DFT results

Within PBE, tungsten titanium nitride (WTiN2) (space group P-3m1) is found to have an E_form of -0.90 eV per atom.
The (010) face of magnesium tin sulfide (Mg2SnS3) (space group Immm) (d_slab = 11.0 Å) was studied in r2SCAN, where its γ_surf equals 0.15 J m-2.